Simulation summary

Q: What does DD-r²SCAN give for Al incorporated on the Ti sublattice in tetragonal TiSrO3 (M_tot = 1 μ_B at q = 0, M_tot = 0 μ_B at q = -1) (remark: one charge is never the lowest (negative U); depends on the cell's size; may include a distortion of the host itself; such values missed their lab check)?
A: The energy of the effective phonon mode at charge 0, 1D configuration coordinate for the 0/-1 transition is 28 meV, the Franck–Condon relaxation energy in charge state -1 after a vertical transition from charge state 0 is 1.24 eV, the S_HR in charge state -1, from the geometry of charge state 0 is 34, the energy of the effective phonon mode at charge -1, 1D configuration coordinate for the 0/-1 transition is 30 meV and the full width at half maximum of the emission band at 0 K for electron capture at charge 0 is 0.55 eV.

Q: What does DFT (r2SCAN) give for a defect pair of Li incorporated on the Zn sublattice and a F interstitial defect in monoclinic ZnGaInO4 in P2/m, monoclinic (ordered cation arrangement, net magnetization 2 μB (q = 0), 1 μB (q = -1)) (remark: the same atoms are lower as another defect; such values missed their lab check)?
A: The energy of the effective phonon mode at charge 0, 1D configuration coordinate for the 0/-1 transition is 21 meV, the Franck–Condon relaxation energy in charge state -1 after a vertical transition from charge state 0 is 0.69 eV, the S_HR in charge state -1, from the geometry of charge state 0 is 20, the energy of the effective phonon mode at charge -1, 1D configuration coordinate for the 0/-1 transition is 26 meV and the full width at half maximum of the emission band at 0 K for electron capture at charge 0 is 0.33 eV.

Q: What does hybrid DFT (HSE06) give for Ru on Cd's site in zinc-blende CdTe in F-43m (net spin 3 μB at charge +1 and 4 μB at charge 0, in a metastable form at charge +1) (remark: a lower electronic state was found; such values missed their lab check)?
A: The energy of the effective phonon mode at charge +1, 1D configuration coordinate for the +1/0 transition is 7 meV, the Franck–Condon relaxation energy in charge state 0 after a vertical transition from charge state +1 is 0.30 eV, the S_HR in charge state 0, from the geometry of charge state +1 is 35, the energy of the effective phonon mode at charge 0, 1D configuration coordinate for the +1/0 transition is 8 meV and the full width at half maximum of the emission band at 0 K for electron capture at charge +1 is 0.13 eV.

Task: estimate the DD-r²SCAN result for a vacant P site in zinc-blende GaP (M_tot = 1 μ_B at q = +2, M_tot = 0 μ_B at q = +1) (remark: one charge is never the lowest (negative U); such values missed their lab check).
Answer: energy of the effective phonon mode at charge +2, 1D configuration coordinate for the +2/+1 transition 10 meV, Franck–Condon relaxation energy in charge state +1 after a vertical transition from charge state +2 0.55 eV, S_HR in charge state +1, from the geometry of charge state +2 48, energy of the effective phonon mode at charge +1, 1D configuration coordinate for the +2/+1 transition 11 meV and full width at half maximum of the emission band at 0 K for electron capture at charge +2 0.16 eV

Task: estimate the DFT (r2SCAN) result for Al on Si's site next to Ge on Si's site in alpha-quartz SiO2 in P3221 (net spin 2 μB at charge +1 and 1 μB at charge 0, in a metastable form at charge +1) (remark: the pair isn't bound at some charges; one charge would lose its carrier to a band; depends on the cell's size; such values missed their lab check).
Answer: energy of the effective phonon mode at charge +1, 1D configuration coordinate for the +1/0 transition 22 meV, Franck–Condon relaxation energy in charge state 0 after a vertical transition from charge state +1 0.40 eV, S_HR in charge state 0, from the geometry of charge state +1 4.9, energy of the effective phonon mode at charge 0, 1D configuration coordinate for the +1/0 transition 29 meV and full width at half maximum of the emission band at 0 K for electron capture at charge +1 0.49 eV

Q: What does hybrid DFT (HSE06) give for a defect pair of N incorporated on the O sublattice and a vacant In site in c-In2O3 (6-fold O-coordinated In site, mean distance 2.19 Å, total magnetic moment 1 μB for q = +3 and 0 μB for q = +2) (remark: it has rearranged away from the named sites; one charge is never the lowest (negative U); the same atoms are lower as another defect; such values missed their lab check)?
A: The energy of the effective phonon mode at charge +3, 1D configuration coordinate for the +3/+2 transition is 26 meV, the Franck–Condon relaxation energy in charge state +2 after a vertical transition from charge state +3 is 1.09 eV, the S_HR in charge state +2, from the geometry of charge state +3 is 32, the energy of the effective phonon mode at charge +2, 1D configuration coordinate for the +3/+2 transition is 30 meV and the full width at half maximum of the emission band at 0 K for electron capture at charge +3 is 0.47 eV.

Q: What does hybrid DFT (HSE06) give for a defect pair of Li incorporated on the Ga sublattice and Mg incorporated on the Ga sublattice in wurtzite GaN (M_tot = 2 μ_B at q = +1, M_tot = 1 μ_B at q = 0) (remark: the same atoms are lower as another defect; such values missed their lab check)?
A: The energy of the effective phonon mode at charge +1, 1D configuration coordinate for the +1/0 transition is 38 meV, the Franck–Condon relaxation energy in charge state 0 after a vertical transition from charge state +1 is 1.04 eV, the S_HR in charge state 0, from the geometry of charge state +1 is 23, the energy of the effective phonon mode at charge 0, 1D configuration coordinate for the +1/0 transition is 42 meV and the full width at half maximum of the emission band at 0 K for electron capture at charge +1 is 0.51 eV.

Task: estimate the hybrid DFT (HSE06) result for N incorporated on the S sublattice in zinc-blende ZnS (M_tot = 0 μ_B at q = +1, M_tot = 1 μ_B at q = 0) (remark: it has rearranged away from the named sites; one vibration describes it poorly; such values missed their lab check).
Answer: energy of the effective phonon mode at charge +1, 1D configuration coordinate for the +1/0 transition 45 meV, S_HR in charge state 0, from the geometry of charge state +1 110 and energy of the effective phonon mode at charge 0, 1D configuration coordinate for the +1/0 transition 29 meV